Compound; Symmetry; Theory; Mean Bader effective charge QB of Y [e]; Mean Bader effective charge QB of N [e]
Y2N; P-3m1; r²SCAN+rVV10; 1.13; -2.07